DFT results

Crystal & Space group & Functional & Remark & Mixing energy relative to CsRbZrF$_6$ and KRbZrF$_6$ in the P$\bar{3}$m1 structure [meV atom⁻¹] \\
\hline
ordered Cs$_{0.5}$K$_{0.5}$RbZrF$_6$ & No. 156 & TPSS & doubtful: it includes the strain energy of another functional's geometry & 0.955 \\